Ba3HfTi2O9 [Pmm2], Sr substituting for Ba (site 1 of 2), 1 in 6; DFT (PBE); energy of substitution -0.01 eV
Ge3Si7 [Imm2], As substituting for Ge (site 1 of 3), 6.67% As; DFT (PBEsol); unit-cell parameter a 3.895 Å; lattice constant b 3.891 Å; c lattice constant 27.36 Å; ⟨d$_{NN}$⟩ (dopant site, 4-fold coordination) 2.449 Å; ΔV$_{atom}$/V$_{atom}$ -0.195 %